At the HSE06 (VASP) level, the O/Rh(111) system at an applied strain of -0.5% shows an O adsorption energy at 1/4 ML coverage of -1.65 eV, an incremental adsorption energy of O from 1/4 to 1/2 ML coverage of -1.39 eV, a ΔE_ads(O, 1/2 → 1 ML) of -0.647 eV and a ΔWF at 1/4 ML coverage of 1.08 eV.

According to LDA (SIESTA, on a learned potential's structure, single-ζ), a (10-11) GB in Ru with Cl substituting for Ru at the site of small Voronoi volume has a specific grain boundary resistance of 0.7004 fΩ m².

At the PET-MAD (a learned potential) level, a Σ5(210) GB in Ir with interstitial C at site 1 shows a segregation energy per defect of -0.751 eV, a grain boundary energy per unit area of 0.671 J/m² and a grain-boundary free volume of 0.549 Å.

At the r2SCAN level, As substituting for Si in the amorphous Ti0.50(Si,Ge)0.50 contact film on Si0.5Ge0.5 (site 7 with 7 Ti, 2 Ge and 1 Si neighbors, wide sample 3) shows a volume increase due to the dopant of 5.47 Å^3, a residual energy after dopant removal of 0.0010 eV and a residual volume change after dopant removal (absolute value) of 0.063 Å^3.

At the PET-MAD (a learned potential) level, Pb hopping along Ge(for Si¹⁺)-Si¹⁺-O at a Si(110)/SiO2 interface, model D (entry 51: Si-Si 2.46 Å, Si-O-Si 149°) at +3.0% strain shows a hop reaction energy (EFS − EIS) of 0.0242 eV and an energy barrier for the hop of 0.482 eV.

At the PET-MAD (a learned potential) level, a Σ3(112) twin boundary in molybdenum with one oxygen atom at interstitial position 2 and another replacing the host atom at the small-volume site shows a segregation energy per defect of -2.52 eV, a grain boundary energy per unit area of -6.04 J/m² and a grain-boundary free volume of 1.04 Å.

At the LDA (SIESTA, relaxed, single-ζ) level, a Σ5(210) grain boundary in Co with S in hole 1 and H in hole 3 shows a specific grain boundary resistance of 0.9444 fΩ m².

According to kinetic Monte Carlo on PET-MAD (a learned potential), O on Ru(0001) exposed to 4 L O2 at 400 K has a Θ(O) of 0.56 ML.

At the HSE06 level, S migration along Si²⁺-O-Si⁴⁺ at the Si(001)/SiO2 interface (model A, across site 29, Si-O-Si angle 171°) shows an E_form vs. the atom in crystalline Si of 1.44 eV, a hop reaction energy (EFS − EIS) of 0.294 eV and an energy barrier for the hop of 0.675 eV.

According to PET-MAD (a learned potential), phosphorus migrating across the O–Si(IV)–O unit around site 3 at a thick interface between Si(001) and SiO2 (model F, 122° and 130° Si–O–Si bridges) under an applied strain of +4.0% has an E_form vs. the atom in crystalline Si of 4.05 eV and a hop reaction energy (EFS − EIS) of -1.54 eV.

At the PET-MAD (a learned potential) level, the O/Cu(111) system at an applied strain of -2% shows an O adsorption energy at 1/4 ML coverage of -2.59 eV, an incremental adsorption energy of O from 1/4 to 1/2 ML coverage of -1.09 eV, a ΔE_ads(O, 1/2 → 1 ML) of 0.657 eV and a vertical vibrational frequency of oxygen at a coverage of 1/4 monolayer of 497 cm⁻¹.

At the r²SCAN (VASP, unrelaxed) level, a-Ti0.50Si0.50/Si interface model 11 with As_Si in plane 4 (site 2, 4 Si in the first shell) shows a segregation energy E_seg from the bulk of -0.334 eV and a ΔΦBn of -0.464 eV.